r2SCAN+D4 predicts that B1 carborundum (remark: doubtful: it includes the strain energy of another functional's geometry) has a total energy with respect to the P3m1 structure of 811.5 meV atom⁻¹.